## Na3Be2ZnP3 (Cmcm, no. 63), start: r²SCAN
G0W0 from r2SCAN results
least direct gap by G0W0 from r2SCAN: 2.71 eV
excess of the least direct gap over the band gap by G0W0 from r2SCAN: 0.15 eV

## BaAl2Si2O8 (P4_222, no. 93)
DFT-PBEsol results
density: 2.87 g/cm³
energy above competing phases: 151 meV/atom
measured: BaAl2Si2O8 (celsian, monoclinic, C2/c): density = 3.45 g/cm³

## Rb3BiO (Cm, no. 8)
r2SCAN+rVV10 results
shear modulus: 7 GPa
Young's modulus: 19 GPa

## (13-41) PbGe51 surface (R3, no. 146)
DFT-r2SCAN results
remark: may be polar
surface energy: 1.12 J/m²

## LiGaMo4O8 (F-43m, no. 216)
r2SCAN+U results
bulk modulus: 142 GPa

## ThAu2Al2 (P4/nmm)
DFT-r2SCAN results
net magnetic moment: 0.00 μB per atom

## La2BeAl2O7 (P-42_1m, no. 113)
r2SCAN+U ΔSCF, scaled to measurement results
estimated energy of Ce³⁺'s lowest 4f-5d absorption: 3.43 eV

## Y15ThO24 (R-3, no. 148)
DFT-r2SCAN results
remark: the magnetic order is undecided
largest atomic moment: 0.05 μB
magnetisation: 0.02 T